Computed values

A Pd-for-Cu substitution (PdCu) (site 1 of 4) in orthorhombic PtAg3Cu4 (Pmm2) (25% Pd substitution) was studied in r²SCAN, where its average DOS within approximately ±0.4 eV of the Fermi level equals 0.342 states/eV per atom.
Within PBEsol, a neutral Nb-on-Zr antisite (Nb_Zr) in rhombohedral ZrNb4VN6 (R3) (supercell of 48 atoms) is found to have an average DOS within approximately ±0.4 eV of the Fermi level of 0.317 states/eV per atom.
A neutral Pt vacancy defect (VPt) (next to 4 Ag and 8 Pt) in tetragonal ZrPt6Ag (P4/mmm) (supercell of 32 atoms) was studied in BEEF-vdW, where its average DOS within approximately ±0.4 eV of the Fermi level equals 0.823 states/eV per atom.
Within PBEsol, monoclinic ordered Sr1.5Ca0.5PtCuAl4 (Cm) is found to have an average DOS within approximately ±0.4 eV of the Fermi level of 0.430 states/eV per atom and a ΔH_mix relative to Sr2PtCuAl4 (Amm2) and Ca2PtCuAl4 (Amm2) of 6.174 meV atom⁻¹.